Simulation summary

gaseous AlHMeCl, name: chlorohydrido(methyl)aluminium / binary-encounter-Bethe (BEB) theory on Hartree-Fock orbitals with an ωB97M-V threshold (remark: not checked against measurements) / maximum total ionisation cross section by electron impact: 9.44 Å² / electron energy at the peak of the ionisation cross section: 66 eV